Simulation summary

| Compound | Symmetry | Case | Method | Remark | Result |
|---|---|---|---|---|---|
| rhombohedral TlLaSe₂ | R-3m | - | DFT (PBEsol) | - | elastic constant C13 29.75 GPa; elastic constant C33 58.42 GPa; elastic constant C44 26.40 GPa; Poisson's ratio from the Hill-averaged bulk and shear moduli 0.279; polycrystalline longitudinal sound velocity 3.183 km s⁻¹; shear sound speed (polycrystalline) 1.762 km s⁻¹ |
| tetragonal InNiZr₄ | P4/mcc | at p = 6 GPa | AM05 | - | density of states within about 0.4 eV of the Fermi energy 1.272 states/eV per atom |
| triclinic C₂₂H₁₂N₂O₂S | P-1 | at p = 1.5 GPa | PBEsol+D3(BJ) | doubtful | electron band mass 4.08 m₀ |
| BaSc2FeO6 | R-3 | +1.5% shear strain between [0001] and [1-100] | DFT (PBEsol) | - | density of states within about 0.2 eV of the Fermi energy 0.548 states/eV per atom; spin polarisation of the electronic states near the Fermi level -100 %; largest on-site spin moment 1.598 Bohr magnetons; ΔE vs. the undeformed cell 0.349 meV per atom; shear component of the stress tensor 0.588 GPa |
| cubic GaPdRhNi | F-43m | (001) in-plane biaxial strain of +2%, no out-of-plane cell relaxation | DFT (PBEsol) | - | net magnetization 0.21 Bohr magnetons per atom |
| tetragonal InHg₂Y₂ | P4/mbm | - | DFT (PBEsol) | - | E_form -0.57 eV atom⁻¹ |
| Cd6Zn | R-3 | - | PBEsol+SOC | doubtful | density of states within about 0.2 eV of the Fermi energy 0.383 states/eV per atom |
| VCo3 | Pm-3m | +3% biaxial strain in the (111) plane, other dimensions held | PET-MAD-S 1.6 (machine-learned potential) | - | ΔE vs. the undeformed cell 32.80 meV per atom; average in-plane normal stress (+ tensile, − compressive) 15.56 GPa |
| cubic RuNb₃ | Pm-3n | - | r2SCAN meta-GGA | - | density of states within about 0.2 eV of the Fermi energy 0.667 states/eV per atom |
| cubic Rh₂CoS₄ | Fd-3m | - | PBEsol+DMFT | - | max. long-lived d moment (PM state) 0.395 Bohr magnetons; max. d-shell μ_inst 1.530 Bohr magnetons; quasiparticle mass renormalization 1.316 |
| monoclinic PdNb₂Ta₈ | C2/m | -0.8% strain applied along the [010] axis | DFT (PBEsol) | - | density of states within about 0.4 eV of the Fermi energy 0.947 states/eV per atom; ΔE vs. the undeformed cell 0.660 meV per atom; uniaxial normal stress (compression negative) -1.413 GPa |
| SnTiTeS₃ | - | two-dimensional crystal | TASK | doubtful | work function 5.65 eV |
| trigonal TaHfCN | P3m1 | - | HSE06 hybrid DFT | doubtful: it includes the strain energy of another functional's geometry | E_form -0.75 eV atom⁻¹ |
| orthorhombic WNa₂F₆ | Immm | in the unit cell of Na₂UF₆ | DFT (PBEsol) | - | mean NN distance 2.158 Å; average W-site bond length (8 nearest neighbors) 2.153 Å |
| tetragonal AlNi₂Mn | P4/mmm | - | DFT (PBEsol) | - | Poisson's ratio from the Hill-averaged bulk and shear moduli 0.303; polycrystalline longitudinal sound velocity 6.323 km s⁻¹; shear sound speed (polycrystalline) 3.362 km s⁻¹; Debye temperature from elastic constants 492.9 K |
| tetragonal Al₂HgPo₄ | I-4 | +1% biaxial strain parallel to (001) | GAM | - | volume 40.2 Å³/atom |